crystal  space group  theory  total magnetic moment per atom [μ_B/atom]
monoclinic TaLa2LiO6  P21/c, no. 14  r²SCAN  0.00